Computed values

| Crystal | Symmetry | Case | Theory | Result |
|---|---|---|---|---|
| RuPtGa2 | P4/mmm, #123 | - | PBEsol+DMFT | maximum long-time d-shell magnetic moment in the paramagnetic phase 0.095 Bohr magnetons; largest unscreened (instantaneous) d-shell local moment 1.440 Bohr magnetons; ratio of the quasiparticle effective mass to the band mass 1.109 |
| Zn4SSeTe2 | R3m, #160 | - | TASK | conduction-band effective mass 0.21 m_e |
| KRbLaYTe4 | P2/m, #10 | -0.8% (001) biaxial strain | r²SCAN+SOC | mean atomic volume 38.3 Å³ per atom |
| Ru3Ge2 | P-3m1, #164 | - | HSE06 | E_f -0.02 eV per atom |